Computed values

Ba$_2$MnTeO$_6$ (space group Fm-3m) by HSE06 (remark: not the ground state; without LO-TO splitting) → highest Γ-point phonon frequency 719 cm-1
MgCuIn (space group F-43m) by optPBE-vdW → formation enthalpy -0.08 eV/atom
VMoAs$_2$ (space group P-3m1) by HSE06 → average volume per atom 15.1 Å³ per atom
PbZn$_3$Se$_2$Te$_2$ (space group R3m) by r2SCAN → average volume per atom 28.9 Å³ per atom
CaCu$_2$P (space group I-4m2) by HISS → calculated E$_{gap}$ 0.00 eV
Ni$_6$Ga$_4$MgAl (space group I4/mmm) by MACE-MPA-0 (machine-learned potential) → bulk modulus B 143 GPa
Ga$_2$CS (space group I-42d), (100)-plane biaxial strain: -3.6% by LDA → average volume per atom 15.1 Å³ per atom
SrAu$_4$Ag (space group F-43m) by BLYP → formation enthalpy -0.50 eV/atom
CoNi$_3$Si$_8$ (space group Pm-3m), under uniaxial strain of -2.25% in the [110] direction, other dimensions fixed by BEEF-vdW → density of states within about 0.4 eV of the Fermi energy 0.186 states/eV per atom, E$_{strain}$ 5.962 meV atom⁻¹, stress along the uniaxial loading direction (positive for tension) -6.343 GPa
Mg$_2$PbS$_3$ (space group P-3m1), (0001)-plane biaxial strain: +1% by M05 → calculated E$_{gap}$ 2.62 eV
15R-zinc sulfide, (0001)-plane biaxial strain: +1.6% by r2SCAN → out-of-plane strain normal to (0001) -0.934 %
TiRhCuSn (space group F-43m) by PET-OMat-S (machine-learned potential) (remark: doubtful: the cell is unstable against strain in DFT) → Hill shear modulus 26.62 GPa, Young's modulus (Voigt–Reuss–Hill average) 75.39 GPa, c$_{11}$ 157.7 GPa, c$_{12}$ 145.6 GPa, c$_{44}$ 62.81 GPa, polycrystalline Poisson's ratio ν (Hill average) 0.416
Ba$_2$ScO$_3$ (space group Immm) by r2SCAN+SOC → density of states within about 0.2 eV of the Fermi energy 0.122 states/eV per atom
TiPt$_5$ (space group Cmmm) by EAM (force field) → average volume per atom 15.3 Å³ per atom
Al$_2$TeSe$_4$ (space group I4/m), (001)-plane biaxial strain: +1% by DD-r2SCANH → calculated direct gap E$_g$,dir 2.743 eV
BiSc3S2Te4 (space group R3m) by LDA (remark: doubtful: it includes the strain energy of another functional's geometry) → formation enthalpy -1.08 eV/atom